Computed values

r²SCAN on HSE06 geometries gives a substitutional In impurity at the Ga site next to a substitutional S impurity at the O site in beta-gallium oxide (charge +1, spin 1/2, on the O site with 3 Ga at a mean 1.91 Å and the Ga site with 6 O at a mean 2.00 Å, about C1 symmetry, nucleus: Ga with 4 O at 1.81 to 1.89 Å, 2.88 Å from the atom with the most spin) (remark: this charge is never the stable one) a C$_Q$(⁶⁹Ga) of 18.7 MHz and a N↑ − N↓ in the atom's Voronoi cell of -0.004 electrons.
r²SCAN on HSE06 geometries predicts that a substitutional Mn impurity at the Ga site next to a N vacancy defect in gallium nitride (GaN) (charge +1, spin 2, about Cs symmetry, nucleus: Ga with 4 N at 1.93 to 1.98 Å, 3.12 Å from the atom with the most spin, mean of 2 alike) has a C$_Q$(⁶⁹Ga) of 12.3 MHz and a N↑ − N↓ in the atom's Voronoi cell of 0.003 electrons.